We ran Tersoff (force field) on an ultrathin sheet of BN (biaxial strain ε_∥ = -1.5%) and found that its energy relative to the unstrained cell is 14.37 meV/atom and its mean in-plane stress, positive in tension is -5.887 N/m.

We ran PET-OMAD-S+D3(BJ) (machine-learned potential) on TiF2Br2 [Cmmm, orthorhombic] ((010) plane strained biaxially by +2%) and found that its energy relative to the unstrained cell is 8.676 meV/atom and its mean in-plane stress, positive in tension is 2.828 GPa.

We ran DFT-PBEsol on TiSiO4 [C2, monoclinic] ((001) plane strained biaxially by +1%) and found that its energy relative to the unstrained cell is 2.044 meV/atom and its mean in-plane stress, positive in tension is 1.597 GPa.

When GaAlN2 [P3m1] (+0.5% biaxial strain in the (0001) plane) is calculated with DFT-PBEsol, the energy relative to the unstrained cell is 0.703 meV/atom and the mean in-plane stress, positive in tension is 2.191 GPa.

When In2GaAl2P5 [R3m, rhombohedral] ((10-10) plane strained biaxially by +1%) is calculated with PET-MAD-S 1.6+D3(BJ) (machine-learned potential), the energy relative to the unstrained cell is 2.088 meV/atom and the mean in-plane stress, positive in tension is 1.459 GPa.

When Mg2CdIn2SiO8 [Cm, monoclinic] ((001) plane strained biaxially by -0.8%) is calculated with DFT-PBE, the energy relative to the unstrained cell is 1.025 meV/atom and the mean in-plane stress, positive in tension is -1.640 GPa.

When Hg3Zn3S5Se [P3m1] (+2% biaxial strain in the (0001) plane, other dimensions held) is calculated with Stillinger-Weber (force field), the energy relative to the unstrained cell is 9.849 meV/atom and the mean in-plane stress, positive in tension is 3.384 GPa.

We ran PET-OMat-S (machine-learned potential) on NiAs-type MoN [P6_3/mmc, hexagonal] (strained +4.5% in shear between [11-20] and [0001]) and found that its energy relative to the unstrained cell is 17.73 meV/atom and its shear stress is 12.35 GPa.

We ran PET-OMat-S (machine-learned potential) on Sc4AlN5 [C2/m, monoclinic] ((010) plane strained biaxially by +2%) and found that its energy relative to the unstrained cell is 11.86 meV/atom and its mean in-plane stress, positive in tension is 8.455 GPa.

When ferroelectric orthorhombic HfO2 ((001) plane strained biaxially by +1.5%) is calculated with PET-OMAD-S (machine-learned potential), the energy relative to the unstrained cell is 6.987 meV/atom and the mean in-plane stress, positive in tension is 6.632 GPa.

We ran DFT-PBE on Y2CdZrO6 [P2_1/c, monoclinic] (+1.5% uniaxial deformation along [100]) and found that its energy relative to the unstrained cell is 0.224 meV/atom and its uniaxial stress, positive in tension is 0.536 GPa.

When 2H-MoTe2 (+1.5% uniaxial deformation along [11-20]) is calculated with rev-vdW-DF2, the energy relative to the unstrained cell is 1.879 meV/atom and the uniaxial stress, positive in tension is 1.576 GPa.

When NbOCl3 [P-42_1m, tetragonal] (+2.4% uniaxial deformation along [100]) is calculated with r²SCAN+D3(BJ), the energy relative to the unstrained cell is 0.281 meV/atom and the uniaxial stress, positive in tension is 0.268 GPa.

We ran PBE+D3(BJ) on Tl2Ga2Se3Te [P3m1, trigonal] (+2.4% uniaxial deformation along [11-20]) and found that its energy relative to the unstrained cell is 2.211 meV/atom and its uniaxial stress, positive in tension is 1.087 GPa.

When InGa3PAs3 [Pmm2] (-3% uniaxial strain along [010]) is calculated with DFT-PBE, the energy relative to the unstrained cell is 7.117 meV/atom and the uniaxial stress, positive in tension is -3.163 GPa.

We ran bond-order (force field) on hexagonal CdTe [P6_3mc, hexagonal] (-1% uniaxial deformation along [1-100]) and found that its energy relative to the unstrained cell is 0.465 meV/atom and its uniaxial stress, positive in tension is -0.412 GPa.